Calculated properties

When MnPdTe4 [C2/m] is calculated with r2SCAN+rVV10, the plasma energy is 3.51 eV, the root-mean-square Fermi velocity is 5.58 ×10⁵ m/s, the electrical resistivity times electron MFP is 24.0 ×10⁻¹⁶ Ω m², the minimum plasma frequency is 3.10 eV, the maximum plasma frequency is 3.74 eV and the resistivity scaling figure of merit ρλ for the best axis is 20.4 ×10⁻¹⁶ Ω m². We ran DFT (r2SCAN) on La2NiGe2 [C2/m] and found that its plasma energy is 1.42 eV, its root-mean-square Fermi velocity is 2.33 ×10⁵ m/s, its electrical resistivity times electron MFP is 62.1 ×10⁻¹⁶ Ω m², its minimum plasma frequency is 0.99 eV, its maximum plasma frequency is 1.60 eV and its resistivity scaling figure of merit ρλ for the best axis is 49.0 ×10⁻¹⁶ Ω m². When CoNiSb4 [P2/m] is calculated with DFT (r2SCAN), the plasma energy is 3.95 eV, the root-mean-square Fermi velocity is 6.96 ×10⁵ m/s, the electrical resistivity times electron MFP is 22.6 ×10⁻¹⁶ Ω m², the minimum plasma frequency is 2.92 eV, the maximum plasma frequency is 4.88 eV and the resistivity scaling figure of merit ρλ for the best axis is 15.1 ×10⁻¹⁶ Ω m². We ran r2SCAN+rVV10 on RaHfAs2 [R-3m] and found that its plasma energy is 1.86 eV, its root-mean-square Fermi velocity is 5.22 ×10⁵ m/s, its electrical resistivity times electron MFP is 76.2 ×10⁻¹⁶ Ω m², its minimum plasma frequency is 1.78 eV, its maximum plasma frequency is 1.90 eV and its resistivity scaling figure of merit ρλ for the best axis is 72.5 ×10⁻¹⁶ Ω m². When ErPtSi [Pnma] is calculated with DFT (r2SCAN), the plasma energy is 4.22 eV, the root-mean-square Fermi velocity is 5.66 ×10⁵ m/s, the electrical resistivity times electron MFP is 16.5 ×10⁻¹⁶ Ω m², the minimum plasma frequency is 3.49 eV, the maximum plasma frequency is 5.19 eV and the resistivity scaling figure of merit ρλ for the best axis is 10.5 ×10⁻¹⁶ Ω m². We ran DFT (r2SCAN) on MnRuIrGe [F-43m] and found that its plasma energy is 3.11 eV, its root-mean-square Fermi velocity is 3.87 ×10⁵ m/s and its electrical resistivity times electron MFP is 20.8 ×10⁻¹⁶ Ω m². We ran DFT (r2SCAN) on Sr3Mg2Sn9 [Immm] and found that its plasma energy is 3.86 eV, its root-mean-square Fermi velocity is 6.15 ×10⁵ m/s, its electrical resistivity times electron MFP is 22.1 ×10⁻¹⁶ Ω m², its minimum plasma frequency is 3.42 eV, its maximum plasma frequency is 4.43 eV and its resistivity scaling figure of merit ρλ for the best axis is 18.7 ×10⁻¹⁶ Ω m². When Pd6Bi2Te [Immm] is calculated with DFT (r2SCAN), the plasma energy is 3.94 eV, the root-mean-square Fermi velocity is 5.15 ×10⁵ m/s, the electrical resistivity times electron MFP is 19.2 ×10⁻¹⁶ Ω m², the minimum plasma frequency is 3.05 eV, the maximum plasma frequency is 4.55 eV and the resistivity scaling figure of merit ρλ for the best axis is 15.5 ×10⁻¹⁶ Ω m². When Sr2Pt4InSb3 [P-4m2] is calculated with DFT (r2SCAN), the plasma energy is 4.55 eV, the root-mean-square Fermi velocity is 6.04 ×10⁵ m/s, the electrical resistivity times electron MFP is 15.1 ×10⁻¹⁶ Ω m², the minimum plasma frequency is 3.62 eV, the maximum plasma frequency is 4.95 eV and the resistivity scaling figure of merit ρλ for the best axis is 12.7 ×10⁻¹⁶ Ω m². When LaIr2GaSn [P4/nmm] is calculated with DFT (r2SCAN), the plasma energy is 3.64 eV, the root-mean-square Fermi velocity is 3.91 ×10⁵ m/s, the electrical resistivity times electron MFP is 15.7 ×10⁻¹⁶ Ω m², the minimum plasma frequency is 2.98 eV, the maximum plasma frequency is 3.93 eV and the resistivity scaling figure of merit ρλ for the best axis is 13.9 ×10⁻¹⁶ Ω m². When YPt2ZnAl [I-4m2] is calculated with DFT (r2SCAN), the plasma energy is 5.66 eV, the root-mean-square Fermi velocity is 7.11 ×10⁵ m/s, the electrical resistivity times electron MFP is 11.2 ×10⁻¹⁶ Ω m², the minimum plasma frequency is 4.82 eV, the maximum plasma frequency is 6.03 eV and the resistivity scaling figure of merit ρλ for the best axis is 9.72 ×10⁻¹⁶ Ω m². We ran DFT (r2SCAN) on Li3Pd2Ga3 [R3m] and found that its plasma energy is 6.84 eV, its root-mean-square Fermi velocity is 9.02 ×10⁵ m/s, its electrical resistivity times electron MFP is 10.2 ×10⁻¹⁶ Ω m², its minimum plasma frequency is 6.22 eV, its maximum plasma frequency is 7.13 eV and its resistivity scaling figure of merit ρλ for the best axis is 9.24 ×10⁻¹⁶ Ω m². When SrLaIr [P21/m] is calculated with DFT (r2SCAN), the plasma energy is 2.34 eV, the root-mean-square Fermi velocity is 3.94 ×10⁵ m/s, the electrical resistivity times electron MFP is 38.1 ×10⁻¹⁶ Ω m², the minimum plasma frequency is 1.85 eV, the maximum plasma frequency is 2.62 eV and the resistivity scaling figure of merit ρλ for the best axis is 32.1 ×10⁻¹⁶ Ω m². We ran DFT (r2SCAN) on Sc2Hf3TaN6 [C2/m] and found that its plasma energy is 5.72 eV, its root-mean-square Fermi velocity is 7.46 ×10⁵ m/s, its electrical resistivity times electron MFP is 11.9 ×10⁻¹⁶ Ω m², its minimum plasma frequency is 4.76 eV, its maximum plasma frequency is 6.90 eV and its resistivity scaling figure of merit ρλ for the best axis is 8.54 ×10⁻¹⁶ Ω m². We ran DFT (r2SCAN) on Ba8Pd4Pt [R-3m] and found that its plasma energy is 2.14 eV, its root-mean-square Fermi velocity is 4.07 ×10⁵ m/s, its electrical resistivity times electron MFP is 46.9 ×10⁻¹⁶ Ω m², its minimum plasma frequency is 2.13 eV, its maximum plasma frequency is 2.15 eV and its resistivity scaling figure of merit ρλ for the best axis is 45.3 ×10⁻¹⁶ Ω m². We ran r2SCAN+rVV10 on Ca2InBi2 [P63/mmc] and found that its plasma energy is 3.71 eV, its root-mean-square Fermi velocity is 6.16 ×10⁵ m/s, its electrical resistivity times electron MFP is 26.5 ×10⁻¹⁶ Ω m², its minimum plasma frequency is 3.20 eV, its maximum plasma frequency is 3.94 eV and its resistivity scaling figure of merit ρλ for the best axis is 26.2 ×10⁻¹⁶ Ω m². We ran DFT (r2SCAN) on Y2Ru5ZnB2 [P4/mbm] and found that its plasma energy is 3.67 eV, its root-mean-square Fermi velocity is 2.93 ×10⁵ m/s, its electrical resistivity times electron MFP is 12.6 ×10⁻¹⁶ Ω m², its minimum plasma frequency is 2.51 eV, its maximum plasma frequency is 5.27 eV and its resistivity scaling figure of merit ρλ for the best axis is 6.91 ×10⁻¹⁶ Ω m². When Mg3Au2Zn2 [Cmmm] is calculated with DFT (r2SCAN), the plasma energy is 7.22 eV, the root-mean-square Fermi velocity is 11.1 ×10⁵ m/s, the electrical resistivity times electron MFP is 11.1 ×10⁻¹⁶ Ω m², the minimum plasma frequency is 5.98 eV, the maximum plasma frequency is 8.09 eV and the resistivity scaling figure of merit ρλ for the best axis is 9.29 ×10⁻¹⁶ Ω m². When Ba8Pd3Ag [R-3m] is calculated with r2SCAN+rVV10, the plasma energy is 2.23 eV, the root-mean-square Fermi velocity is 3.80 ×10⁵ m/s, the electrical resistivity times electron MFP is 40.1 ×10⁻¹⁶ Ω m², the minimum plasma frequency is 2.19 eV, the maximum plasma frequency is 2.25 eV and the resistivity scaling figure of merit ρλ for the best axis is 39.5 ×10⁻¹⁶ Ω m². We ran DFT (r2SCAN) on Y3Pd2Al9 [Immm] and found that its plasma energy is 2.98 eV, its root-mean-square Fermi velocity is 4.61 ×10⁵ m/s, its electrical resistivity times electron MFP is 28.4 ×10⁻¹⁶ Ω m², its minimum plasma frequency is 2.49 eV, its maximum plasma frequency is 3.27 eV and its resistivity scaling figure of merit ρλ for the best axis is 20.9 ×10⁻¹⁶ Ω m². We ran DFT (r2SCAN) on CoAl2 [P4/mmm] and found that its plasma energy is 5.88 eV, its root-mean-square Fermi velocity is 6.45 ×10⁵ m/s, its electrical resistivity times electron MFP is 11.1 ×10⁻¹⁶ Ω m², its minimum plasma frequency is 4.72 eV, its maximum plasma frequency is 6.39 eV and its resistivity scaling figure of merit ρλ for the best axis is 9.46 ×10⁻¹⁶ Ω m². We ran DFT (r2SCAN) on Y2Cr2Ge2C [C2/m] and found that its plasma energy is 1.75 eV, its root-mean-square Fermi velocity is 2.61 ×10⁵ m/s, its electrical resistivity times electron MFP is 44.4 ×10⁻¹⁶ Ω m², its minimum plasma frequency is 1.30 eV, its maximum plasma frequency is 2.02 eV and its resistivity scaling figure of merit ρλ for the best axis is 33.8 ×10⁻¹⁶ Ω m². When Ti2NbNi [P4/mmm] is calculated with DFT (r2SCAN), the plasma energy is 5.12 eV, the root-mean-square Fermi velocity is 3.74 ×10⁵ m/s, the electrical resistivity times electron MFP is 7.52 ×10⁻¹⁶ Ω m², the minimum plasma frequency is 3.49 eV, the maximum plasma frequency is 5.76 eV and the resistivity scaling figure of merit ρλ for the best axis is 6.08 ×10⁻¹⁶ Ω m². When MgAu2Ga [P63/mmc] is calculated with DFT (r2SCAN), the plasma energy is 6.44 eV, the root-mean-square Fermi velocity is 11.7 ×10⁵ m/s, the electrical resistivity times electron MFP is 14.3 ×10⁻¹⁶ Ω m², the minimum plasma frequency is 4.25 eV, the maximum plasma frequency is 7.30 eV and the resistivity scaling figure of merit ρλ for the best axis is 11.5 ×10⁻¹⁶ Ω m². When CrMnIrGa [F-43m] is calculated with DFT (r2SCAN), the plasma energy is 4.13 eV, the root-mean-square Fermi velocity is 4.72 ×10⁵ m/s, the electrical resistivity times electron MFP is 14.9 ×10⁻¹⁶ Ω m² and the current spin polarization is 77 %. When Ag8Zn3In2 [P2/m] is calculated with DFT (r2SCAN), the plasma energy is 6.17 eV, the root-mean-square Fermi velocity is 9.64 ×10⁵ m/s, the electrical resistivity times electron MFP is 13.8 ×10⁻¹⁶ Ω m², the minimum plasma frequency is 6.07 eV, the maximum plasma frequency is 6.35 eV and the resistivity scaling figure of merit ρλ for the best axis is 12.7 ×10⁻¹⁶ Ω m². When Mg5Au4Ga [P4/mmm] is calculated with DFT (r2SCAN), the plasma energy is 7.97 eV, the root-mean-square Fermi velocity is 12.4 ×10⁵ m/s, the electrical resistivity times electron MFP is 10.0 ×10⁻¹⁶ Ω m², the minimum plasma frequency is 7.41 eV, the maximum plasma frequency is 8.24 eV and the resistivity scaling figure of merit ρλ for the best axis is 9.51 ×10⁻¹⁶ Ω m². We ran DFT (r2SCAN) on MnCuAu2 [Pmmn] and found that its plasma energy is 7.16 eV, its root-mean-square Fermi velocity is 9.01 ×10⁵ m/s, its electrical resistivity times electron MFP is 9.45 ×10⁻¹⁶ Ω m², its minimum plasma frequency is 6.73 eV, its maximum plasma frequency is 7.63 eV and its resistivity scaling figure of merit ρλ for the best axis is 8.55 ×10⁻¹⁶ Ω m². When Zr4SnC2Te [P-6m2] is calculated with DFT (r2SCAN), the plasma energy is 4.00 eV, the root-mean-square Fermi velocity is 5.86 ×10⁵ m/s, the electrical resistivity times electron MFP is 18.7 ×10⁻¹⁶ Ω m², the minimum plasma frequency is 2.01 eV, the maximum plasma frequency is 4.68 eV and the resistivity scaling figure of merit ρλ for the best axis is 13.7 ×10⁻¹⁶ Ω m². When ScPd2In2 [R-3m] is calculated with DFT (r2SCAN), the plasma energy is 4.38 eV, the root-mean-square Fermi velocity is 6.56 ×10⁵ m/s, the electrical resistivity times electron MFP is 17.7 ×10⁻¹⁶ Ω m², the minimum plasma frequency is 3.78 eV, the maximum plasma frequency is 4.65 eV and the resistivity scaling figure of merit ρλ for the best axis is 15.8 ×10⁻¹⁶ Ω m². When Nb6Mo5Pt [Immm] is calculated with DFT (r2SCAN), the plasma energy is 4.55 eV, the root-mean-square Fermi velocity is 5.32 ×10⁵ m/s, the electrical resistivity times electron MFP is 13.8 ×10⁻¹⁶ Ω m², the minimum plasma frequency is 4.17 eV, the maximum plasma frequency is 5.03 eV and the resistivity scaling figure of merit ρλ for the best axis is 11.9 ×10⁻¹⁶ Ω m². When Ta3Ir5 [Cmmm] is calculated with DFT (r2SCAN), the plasma energy is 3.87 eV, the root-mean-square Fermi velocity is 4.13 ×10⁵ m/s, the electrical resistivity times electron MFP is 15.9 ×10⁻¹⁶ Ω m², the minimum plasma frequency is 3.81 eV, the maximum plasma frequency is 3.95 eV and the resistivity scaling figure of merit ρλ for the best axis is 15.3 ×10⁻¹⁶ Ω m².